According to PET-MAD-S 1.6 (machine-learned potential), LuInC₃N₆ in R3c, rhombohedral has a volume per atom of 14.7 Å³/atom.
According to r2SCAN, PbGe in Pmm2 has a minimum optical phonon frequency ω_min at the Γ point (imaginary modes negative) of 16.79 cm^-1.
According to PBEsol, IrGaO4 in I41md has an elastic constant C33 of 457.0 GPa, an elastic constant C44 of 108.2 GPa, a Poisson's ratio (Voigt–Reuss–Hill average) of 0.319, a longitudinal sound speed in the polycrystalline material of 6.513 km/s, a transverse sound velocity v_t of the polycrystalline aggregate of 3.361 km/s and an elastic-constant Debye temperature T_D of 515.4 K.
According to PBEsol, Cs₂WBr₆ in Fm-3m, cubic (remark: doubtful: a missing or small moment may come from starting with too little spin, or none) has a near-Fermi-level density of states (DOS, window half-width ≈ 0.2 eV) of 1.209 states/eV per atom.
At the HISS level, ZrSn₂Te₆ in C2/m, monoclinic shows a calculated energy gap of 0.00 eV.
According to HSE06, Ba2SrInO in P4/mmm has a calculated energy gap of 0.00 eV.
According to rVV10, OsTlOCl₄ in C2/m, monoclinic ((100) biaxial strain, ε = +3%) has a volume per atom of 22.9 Å³/atom.
According to MS1, Ti3B2 in P4/mbm has a volume per atom of 11.8 Å³/atom.
According to PBEsol, Sn₂Zn₂Se₃Te in C2, monoclinic has a minimum optical phonon frequency ω_min at the Γ point (imaginary modes negative) of 50.58 cm^-1.
At the PBEsol level, RbVSe2 in I-4m2 shows a longitudinal sound speed in the polycrystalline material of 3.427 km/s, a transverse sound velocity v_t of the polycrystalline aggregate of 1.842 km/s and an elastic-constant Debye temperature T_D of 203.2 K.
At the r2SCAN level, CsLuSeTe in R3m, rhombohedral shows a ρ_calc of 6.166 g/cm³, an avg. NN distance r_NN of 3.100 Å, an a of 4.304 Å, a cell length c of 25.91 Å and an average Lu-site bond length (6 nearest neighbors) of 2.953 Å.
According to LDA (VWN), Ta₂V in I4/mmm, tetragonal has a near-Fermi-level density of states (DOS, window half-width ≈ 0.2 eV) of 1.508 states/eV per atom and an average v_F of 4.029 10⁵ m/s.